| formula | space group | system | functional | remark | result |
|---|---|---|---|---|---|
| W | Im-3m | Sc on W's site at the ⟨100⟩ edge dislocation, Burgers vector ⟨100⟩, line along ⟨011⟩, glide plane (011), one defect per 8.9 Å of line | GGA-PBEsol | the same calculation in r2SCAN missed its lab check | binding energy to the dislocation (positive = attractive) 1.35 eV |
| ZrC (zirconium carbide) | Fm-3m, no. 225 | Os impurity, element-rich limits at μi = μi(pure element) or where a vacancy formation energy reaches zero, other compounds neglected | r2SCAN meta-GGA | not checked against measurements | activation energy for interstitial diffusion at equilibrium under Zr-rich conditions, referenced to the most stable site 5.68 eV; activation energy for interstitial diffusion at equilibrium under C-rich conditions, referenced to the most stable site 6.82 eV |
| S_C–H complex near the SiO2/4H-SiC(11-20) interface | - | interface 1, 2.2 Å inside the 4H-SiC | HSE06 hybrid DFT | one site in one model; includes a wider rearrangement of the stack; this method missed its lab check | thermodynamic transition level ε(+2/+1) relative to the 4H-SiC valence band maximum 0.10 eV |
| Ge | Fd-3m, no. 227 | ordered alloy with As substituting for 1 of 16 Ge atoms, neutral Ge15As supercell, space group F-43m, uniaxial tension along [111], all other stress components relaxed | RPBE | not checked against measurements; earlier instabilities weren't tested | ideal tensile strength (ITS, first local maximum in true stress) 9.45 GPa; critical engineering strain εc at peak tensile stress 17.5 %; Δσ_ideal/σ_ideal(pure host) -13.3 % |
| α-cristobalite SiO2(101) with 4.9 Q³ silanols/nm² | - | Si atom (in C4H12NO3Si; bonded to O, N and C, and to O of the surface) of the adsorbed product of the step O-SiMe2(NMe2)* + O3 → O-SiMe(NMe2)(OOOMe)* (earlier: SiMe2(NMe2)2 binds at O-H and loses NMe2 as HNMe2), θ = 0.61 nm⁻² | PBEsol ΔSCF on r2SCAN+rVV10 geometries | not checked against measurements; the product may have lower forms | Si 2p3/2 core-electron binding energy shift (ΔCEBE) relative to Si attached to 2 N and 2 C in gaseous (Me2N)2SiMe2 1.32 eV |
| tetragonal perovskite TiPbO3 | - | lithium interstitial defect, chemical potentials referenced to the elemental phases | rev-vdW-DF2 with HSE06 band edges | a lower state may be missing; not checked against measurements | energy of defect formation with the Fermi level at the gap centre -1.11 eV; stable charge state q at midgap EF 1 e |
| ZrSiO4 | I41/amd | C on O's site | DD-RSH-CAM | an unsure finite-size correction | (6+/4+) defect level above the top of the valence band 2.60 eV; (6+/4+) defect level below the bottom of the conduction band 5.40 eV |
| surface reaction CH3CH_ads → CH3C_ads + H_ads on single-crystal Ir(100) | - | - | harmonic transition-state theory on optB88-vdW//rev-vdW-DF2 | the same calculation in rev-vdW-DF2 missed its lab check on barriers | log10 of the forward rate coefficient in s⁻¹ at 200 °C 11.5; log10 of the forward rate coefficient in s⁻¹ at 300 °C 11.7; log10 of the forward rate coefficient in s⁻¹ at 400 °C 12.0; log10 kb (s⁻¹ per site, unit coverages) at 300 °C 4.1 |
| elementary step MoOCl3* → MoOCl2* + Cl* on C2H5-covered Mo(110) with 3.6 preadsorbed C2H5 per nm² | - | 1.12 nm² of surface per periodic cell | harmonic transition-state theory on RPBE//rev-vdW-DF2 | the layer rearranges into a higher form than its reference, and a lower one may exist; may be too fast, as any rise to the separated fragments isn't counted; further bonds break past the saddle | log10 of the reactive sticking coefficient at 300 °C, neglecting site blocking by the layer 0.0 |
| (100)-oriented Si slab with a 2×1 reconstruction and every dimer atom singly terminated by Cl | - | one impact of a neutral 75 eV Ar atom, impinging along the normal, 0.1 Å off the middle of the widest gap between top atoms, lateral distances 1.90 Å to Si sitting 1.2 Å below the top and 0.15 Å to Si sitting 2.5 Å below the top, 0 K slab, when the force on the projectile peaks | r2SCAN molecular dynamics | the slab is thin for this impact; one trajectory, not a mean | height of the topmost host atom minus that of the projectile 1.44 Å |
| amorphous Ga-Zn oxide (Ga:Zn = 5:1) | - | O atom (bonded to 2 Ga and 1 Zn; 2.96 Å from the defect) at an O vacancy (charge 0; the missing O was bonded to 3 Ga; nearest metals Ga at 1.6 Å, Ga at 1.6 Å, Ga at 2.9 Å, Zn at 3.7 Å and Ga at 3.7 Å) | LAK on r2SCAN geometries | such values missed their lab check; a learned potential made the glass | C_Q(¹⁷O) 4.75 MHz |
| clean GaN(000-1) surface with gallium adatoms in a (2×2) arrangement | - | neutral Sn atom on Ga's site, cell cross-section 1.05 nm² parallel to the surface | HSE06-D3(BJ)//r2SCAN+rVV10 | r2SCAN+rVV10 missed its lab check; the polar slab has an unscreened field; the reference has a trapped carrier, so it depends on that one's depth | E_seg (layer 6 → adatom site), negative if favorable -0.95 eV; subsurface segregation energy from layer 6 to layer 2, negative if favored -0.58 eV; ΔE_seg (L6 → L4), <0 favourable -0.17 eV |
| wurtzite GaN | P63mc | Mg on Ga's site next to Mn on Ga's site, charge 0, spin 3/2, about Cs symmetry, nucleus: N with 1 Mn at 1.81 Å, 2 Ga at 1.97 to 1.98 Å and 1 Mg at 2.12 Å, 1.81 Å from the atom with the most spin | DD-PBE0 on HSE06 geometries | - | ¹⁴N isotropic hyperfine coupling constant -3.38 MHz; dipolar hyperfine coupling T of ¹⁴N (A∥ = A_iso + 2T) -1.94 MHz; ¹⁴N quadrupole coupling constant e²qQ/h 1.61 MHz; spin density integrated over the atom's Voronoi cell -0.071 electrons |
| AlN (aluminum nitride) | - | silicon-for-aluminum substitution adjacent to an aluminum vacancy defect, total spin moment of 3 μB in the +1 charge state and 2 μB in the 0 charge state | HSE06 hybrid DFT | the spin is unsure; such barriers missed their lab check, and real ones can be far lower | classical activation energy for hole capture at charge 0, from the CC diagram 0.23 eV; activation barrier for capture of a hole at charge 0, Marcus model 0.25 eV |
| dissociation of adsorbed RhCl(CO)2 into adsorbed Rh(CO)2 and adsorbed Cl on the Si-terminated (011) surface of MnP-type RhSi (b < a < c setting) precovered with 12.6 H per nm² | - | 1.58 nm² of surface per periodic cell | harmonic transition-state theory on optB88-vdW//rev-vdW-DF2 | the same calculation in rev-vdW-DF2 missed its lab check on clean surfaces' barriers; the layer rearranges into a higher form than its reference, and a lower one may exist; it may split as it lands; may be too fast, as any rise to the separated fragments isn't counted | log10 of the forward rate coefficient in s⁻¹ at 200 °C 9.0; log10 of the forward rate coefficient in s⁻¹ at 300 °C 9.5; log10 of the forward rate coefficient in s⁻¹ at 400 °C 10.0 |
| interstitial H near the interface of Al2O3 on cation-terminated In0.5Ga0.5As(001) | - | 4.3 Å into the In0.5Ga0.5As from interface 1, the upper cation-terminated (001) face of In0.5Ga0.5As against Al2O3, bonded to 1 As at charge +1, bonded to 1 Ga at charge -1 | HISS | one site in one model; a metastable level in HSE06; the same calculation in HSE06 missed its lab check | Fermi level position above the In0.5Ga0.5As VBM where the stable charge state changes between 0 and -1 0.58 eV |